| Formula | Symmetry | Theory | Result |
|---|---|---|---|
| sodalite-type Ca₄Al₆O₁₃ | - | r2SCAN shifted to the HSE06 gap | long-wavelength refractive index 1.59; high-frequency dielectric constant 2.52; real refractive index (589 nm) 1.60; Abbe no. 52; absorption threshold for vertical transitions at α = 1 μm⁻¹ 5.92 eV; computed excess of the optical onset over the energy gap 0.36 eV |
| Cs2LiCr(CN)6 | Fm-3m | r2SCAN shifted to the HSE06 gap | long-wavelength refractive index 1.63; high-frequency dielectric constant 2.64; real refractive index (589 nm) 1.65; Abbe no. 41; absorption threshold for vertical transitions at α = 1 μm⁻¹ 4.83 eV; computed excess of the optical onset over the energy gap 0.28 eV |
| SrPaCl₆ | R3̄ | r2SCAN+rVV10 shifted to the HSE06 gap | long-wavelength refractive index 1.70; high-frequency dielectric constant 2.87; real refractive index (589 nm) 1.72; optical birefringence (λ → ∞) 0.002; Δn(589 nm) 0.003; Abbe no. 45 |
| Na2ZnS2 | Ibam | r2SCAN shifted to the HSE06 gap | long-wavelength refractive index 2.04; high-frequency dielectric constant 4.14; real refractive index (589 nm) 2.11; optical birefringence (λ → ∞) 0.090; Δn(589 nm) 0.101; Abbe no. 18 |
| ordered Mg₀.₅Zn₀.₅Se₀.₅S₀.₅ | P3m1 | r2SCAN shifted to the HSE06 gap | long-wavelength refractive index 2.19; high-frequency dielectric constant 4.81; real refractive index (589 nm) 2.29; optical birefringence (λ → ∞) 0.024; Δn(589 nm) 0.026; Abbe no. 16 |
| CaVTeO₆ | P3̄1c | r2SCAN shifted to the HSE06 gap | long-wavelength refractive index 1.95; high-frequency dielectric constant 3.81; real refractive index (589 nm) 2.01; optical birefringence (λ → ∞) 0.165; Δn(589 nm) 0.196; Abbe no. 20 |
| CaInNpCl₆ | P3̄1c | r2SCAN+rVV10 shifted to the HSE06 gap | long-wavelength refractive index 1.75; high-frequency dielectric constant 3.05; real refractive index (589 nm) 1.78; optical birefringence (λ → ∞) 0.037; Δn(589 nm) 0.040; Abbe no. 32 |
| ordered Ba₀.₈Ca₀.₂TiO₃ | P4/mmm | r2SCAN shifted to the HSE06 gap | long-wavelength refractive index 2.29; high-frequency dielectric constant 5.26; real refractive index (589 nm) 2.39; optical birefringence (λ → ∞) 0.004; Δn(589 nm) 0.005; Abbe no. 16 |